Computed values

r2SCAN meta-GGA gives NaTe₂ (sodium telluride) (space group I4/mcm) a density of 4.91 g/cm³, an E_coh of 2.39 eV/atom and a N(EF) of 0.304 per eV per atom. r2SCAN meta-GGA gives chalcopyrite InGaAs₂ a density of 5.45 g/cm³, a decomposition energy ΔEd (compound minus competing phases) of 9 meV/atom and an E_coh of 3.15 eV/atom. r2SCAN+rVV10 gives BiTiSbO6 (space group P312) a density of 6.75 g/cm³, a decomposition energy ΔEd (compound minus competing phases) of 34 meV/atom and an E_coh of 5.16 eV/atom. r2SCAN+rVV10 gives BaTi(PO₄)₂ (space group C2/m) a density of 3.82 g/cm³, a decomposition energy ΔEd (compound minus competing phases) of -33 meV/atom and an E_coh of 6.08 eV/atom. r2SCAN meta-GGA predicts that Ti₄Ir₂N₃ (titanium iridium nitride) (space group R-3m) has a density of 9.86 g/cm³, an E_coh of 6.66 eV/atom and a N(EF) of 0.389 per eV per atom. r2SCAN meta-GGA gives ScCuSb (scandium copper antimonide) (space group R3m) a density of 6.38 g/cm³, a decomposition energy ΔEd (compound minus competing phases) of 39 meV/atom and a N(EF) of 0.13 per eV per atom. r2SCAN+U gives Co2Sc3AlO8 (space group P4332) a density of 4.28 g/cm³ and a decomposition energy ΔEd (compound minus competing phases) of 46 meV/atom. r2SCAN+rVV10 predicts that Rb₄Sc₃O₆ (rubidium scandium oxide) (space group P-62m) has a density of 3.28 g/cm³, a decomposition energy ΔEd (compound minus competing phases) of 54 meV/atom, an E_coh of 5.27 eV/atom and a N(EF) of 0.11 per eV per atom. r2SCAN meta-GGA gives Hf₁₁N₁₂ (hafnium nitride) (space group Cmcm) (ISPIN = 1) a density of 13.16 g/cm³, an E_coh of 7.42 eV/atom and a N(EF) of 0.217 per eV per atom. r2SCAN+rVV10 predicts that Bi₂O₂(SO₄) (space group C2/c) has a density of 7.80 g/cm³, a decomposition energy ΔEd (compound minus competing phases) of -60 meV/atom and an E_coh of 4.36 eV/atom. HSE06 hybrid DFT predicts that RbSr₃Cu₁₁CoO₁₆ (space group C2/m) has a density of 5.03 g/cm³ and a decomposition energy ΔEd (compound minus competing phases) of 34 meV/atom. r2SCAN meta-GGA predicts that intermetallic Sc₆Cu₃Ga (space group P4/nmm) has a density of 4.62 g/cm³, a decomposition energy ΔEd (compound minus competing phases) of 46 meV/atom, an E_coh of 4.15 eV/atom and a N(EF) of 0.62 per eV per atom.